Computed values

formula, system, functional, remark, result
amorphous SiO2 with 4.1 OH per nm², "C atom (in C7H6O; bonded to H, O and C, and to O of the surface) of reacted benzaldehyde (inserted into a surface Si-O bond), coverage 0.69 per nm²", r2SCAN ΔSCF on r2SCAN+rVV10 geometries, "not checked against measurements; one small patch, and a learned potential made the glass; the surface is metastable, as it has a lower form; other products may be lower", "core-level C 1s binding-energy shift (relative to C bonded to H, O and C in gaseous benzaldehyde) 1.03 eV; initial-state part of the C 1s shift (relative to C bonded to H, O and C in gaseous benzaldehyde) 1.96 eV; final-state (screening) part of the C 1s shift (relative to C bonded to H, O and C in gaseous benzaldehyde) -0.93 eV"
Ru(0001) (clean surface), "C atom (bonded to 3 H and N; one of 3 alike) of intact adsorbed NMe3, coverage 0.99 per nm²", r2SCAN ΔSCF on r2SCAN+rVV10 geometries, not checked against measurements, "core-level C 1s binding-energy shift (relative to C bonded to 3 H and N in gaseous NMe3, after adding the adsorbate-free surface's work function) -0.68 eV; initial-state part of the C 1s shift (relative to C bonded to 3 H and N in gaseous NMe3, after adding the adsorbate-free surface's work function) 1.89 eV; final-state (screening) part of the C 1s shift (relative to C bonded to 3 H and N in gaseous NMe3, after adding the adsorbate-free surface's work function) -2.57 eV"